Computed values

Mo2EuKO8 [P-1, No. 2] by DFT-r2SCAN (remark: without LO-TO splitting) => maximum zone-center phonon frequency (no LO-TO splitting) 970 1/cm